1. KTlWO$_4$ (space group P2$_1$2$_1$2$_1$): r2SCAN+rVV10 calculated bandgap energy 4.34 eV
2. lead bromide hydroxide (Pb(OH)Br) (space group P6$_3$mc): r2SCAN meta-GGA calculated bandgap energy 3.37 eV
3. spinel Y2CdS4 (space group Fd-3m): DD-r2SCANH with spin-orbit coupling calculated bandgap energy 2.63 eV
4. zinc dihydride (ZnH$_2$) (space group I$\bar{4}$2d): HSE06 hybrid DFT calculated bandgap energy 4.63 eV
5. Cs$_2$SiOTe$_2$ (space group P2$_1$/m): HSE06 hybrid DFT calculated bandgap energy 3.01 eV
6. AuAlSiSe$_4$ (space group I$\bar{4}$): HSE06 hybrid DFT calculated bandgap energy 2.44 eV
7. YMgPb (space group P4/nmm): r2SCAN meta-GGA calculated bandgap energy 0.00 eV
8. RbSrI3 (space group Pnma): HSE06 hybrid DFT calculated bandgap energy 5.01 eV
9. HgZrF$_6$ (space group R$\bar{3}$): HSE06 hybrid DFT calculated bandgap energy 5.80 eV
10. Tl2SnBr2F4 (space group C2/m): HSE06 hybrid DFT calculated bandgap energy 4.45 eV
11. Ba$_2$Zn$_2$I (space group P6$_3$/mmc): r2SCAN+rVV10 calculated bandgap energy 0.00 eV
12. K$_2$Mg$_3$SiP$_4$ (space group C222): HSE06 hybrid DFT calculated bandgap energy 1.99 eV
13. zinc platinocyanide (ZnPt(CN)$_4$) (space group P4$_2$/mcm): HSE06 hybrid DFT calculated bandgap energy 5.52 eV
14. Lu2ZrH2O4 (space group I4/mmm): DD-r2SCANH with spin-orbit coupling calculated bandgap energy 3.39 eV
15. Na$_3$VO$_3$S (space group R3c): HSE06 hybrid DFT calculated bandgap energy 4.36 eV
16. Y$_2$Sc$_2$Ge$_2$C (space group I4/mmm): r2SCAN meta-GGA calculated bandgap energy 0.00 eV